Calculations on InB3N2As2 (space group P3m1, trigonal) with r²SCAN+SOC yield a formation enthalpy of 0.11 eV per atom.
Calculations on VRuIr6 (space group P4/mmm) with MACE-MPA-0 (machine-learned potential) yield a formation enthalpy of -0.23 eV per atom.
Calculations on PbSc2 (space group P63/mmc, hexagonal) with GGA-PBEsol yield a formation enthalpy of -0.42 eV per atom.
With GGA-PBEsol, we obtain for Sc2Na2S3Te (space group C2, monoclinic) a formation enthalpy of -1.40 eV per atom.
Calculations on ScNi4Zn (space group F-43m) with N12 yield a formation enthalpy of -0.42 eV per atom.
With rev-vdW-DF2, we obtain for Pb5S2Se3 (space group Immm, orthorhombic) (remark: doubtful: it includes the strain energy of another functional's geometry) a formation enthalpy of -0.62 eV per atom.
With N12, we obtain for AuAgK2Te2 (space group P-6m2, hexagonal) a formation enthalpy of -0.56 eV per atom.
Calculations on RhRbCs2F6 (space group R-3, rhombohedral) with r²SCAN (remark: doubtful) yield a formation enthalpy of -2.64 eV per atom.
Calculations on WZr2HfN4 (space group Pmm2, orthorhombic) with HSE (remark: doubtful: it includes the strain energy of another functional's geometry) yield a formation enthalpy of -1.31 eV per atom.
Calculations on Ga2InSc3N6 (space group P3m1, trigonal) with PET-OMAD-S (machine-learned potential) yield a formation enthalpy of -1.05 eV per atom.
Calculations on HfGe5N8 (space group I-4) with GGA-PBEsol yield a formation enthalpy of -0.29 eV per atom.
With HSE, we obtain for GaAg2YS4 (space group I-4, tetragonal) a formation enthalpy of -1.00 eV per atom.
Calculations on Ta2TiZrSi2 (space group P4mm, tetragonal) with r²SCAN-L yield a formation enthalpy of -0.56 eV per atom.
With HSE, we obtain for Y2PdAg (space group P4/mmm) a formation enthalpy of -0.69 eV per atom.
With GGA-PBEsol, we obtain for GaV4Ge (space group P4/mmm, tetragonal) a formation enthalpy of -0.30 eV per atom.
Calculations on Ti2VSi6 (space group C222) with GGA-PBEsol yield a formation enthalpy of -0.64 eV per atom.
With PET-OMAD-S (machine-learned potential), we obtain for AlGa2B2Sb5 (space group R3m, rhombohedral) a formation enthalpy of 0.22 eV per atom.
With PET-MAD-S 1.6 (machine-learned potential), we obtain for Y4AsBi3 (space group Cmmm, orthorhombic) a formation enthalpy of -1.28 eV per atom.
With GGA-PBEsol, we obtain for Sr4SeTe3 (space group Cmmm, orthorhombic) a formation enthalpy of -1.80 eV per atom.
With r²SCAN, we obtain for AlRhRuTa (space group I-4m2, tetragonal) a formation enthalpy of -0.77 eV per atom.
Calculations on Pb4CaSe4S (space group I4/m, tetragonal) with r²SCAN yield a formation enthalpy of -1.01 eV per atom.
Calculations on Cd2SnTl2Te4 (space group C2/m, monoclinic) with r²SCAN yield a formation enthalpy of -0.39 eV per atom.
With HSE, we obtain for SnZr2Al (space group I4/mmm, tetragonal) a formation enthalpy of -0.51 eV per atom.
With MACE-MPA-0+D3(BJ) (machine-learned potential), we obtain for TaLi7O6 (space group R3, rhombohedral) a formation enthalpy of -2.40 eV per atom.
With MACE-MPA-0 (machine-learned potential), we obtain for TaW3Si8 (space group Pmmm) a formation enthalpy of -0.38 eV per atom.
Calculations on AlInPSb (space group Pmm2, orthorhombic) with LDA yield a formation enthalpy of -0.24 eV per atom.
With MACE-MPA-0 (machine-learned potential), we obtain for Al3Ag2Ta (space group P4mm, tetragonal) a formation enthalpy of -0.03 eV per atom.
Calculations on CoWP (space group P-62m, hexagonal) with HSE (remark: doubtful: it includes the strain energy of another functional's geometry) yield a formation enthalpy of -0.29 eV per atom.
With BEEF-vdW, we obtain for Zr2HfS4Se2 (space group P-3m1, trigonal) a formation enthalpy of -1.54 eV per atom.
With GGA-PBEsol, we obtain for LaGd3Y4Bi4 (space group C2/m) a formation enthalpy of -0.72 eV per atom.
Calculations on TaHfSi2 (space group P4/mmm, tetragonal) with PET-OMat-S (machine-learned potential) yield a formation enthalpy of -0.24 eV per atom.
Calculations on Al4AgNi2Rh (space group P4/mmm, tetragonal) with TM yield a formation enthalpy of -0.53 eV per atom.